DFT results

[vdW-DF2] γ′-Ni3Al (Pm-3m), +1% uniaxial strain along [001]: lowest Γ-point phonon frequency excluding acoustic modes (imaginary reported as negative) = 168.1 cm-1
[PBEsol] Ca3SSe2 (P-3m1): lowest Γ-point phonon frequency excluding acoustic modes (imaginary reported as negative) = 98.88 cm-1, average ε_∞ = 5.648, orientation-averaged phonon thermal conductivity at 300 K = 8.264 W/(m·K), lattice thermal conductivity κ_⊥ (normal to c) at 300 K = 8.587 W/(m·K), c-axis component of the lattice thermal conductivity tensor at 300 K = 7.618 W/(m·K), isotopically pure lattice thermal conductivity κ_pure at 300 K, averaged over x, y and z = 8.691 W/(m·K)